[ωB97M-V//ωB97X-D3(BJ)] gas-phase formation of MoO₂(SiH₃)Br and HBr from MoO₂Br₂ and SiH₄ by silylation: quantum tunnelling correction factor at 100 °C from the Eckart model for the highest transition state = 1.1, quantum tunnelling correction factor at 200 °C from the Eckart model for the highest transition state = 1.1, quantum tunnelling correction factor at 300 °C from the Eckart model for the highest transition state = 1.1, quantum tunnelling correction factor at 400 °C from the Eckart model for the highest transition state = 1